First-principles data

3C-silicon carbide (F-43m), hydrogen–carbon complex (H<sub>i</sub>–C<sub>Si</sub>), 3C polytype, charge +1, C3v symmetry, atom: the defect's C, with 3 C and 1 H as neighbours; r²SCAN; Einstein wavenumber ν̃_E in the stiffest direction with the remaining atoms held fixed: 799 1/cm; second-highest vibrational wavenumber from the single-atom partial Hessian (all other atoms frozen): 799 1/cm; single-atom vibrational frequency in the softest direction with all other atoms frozen: 653 1/cm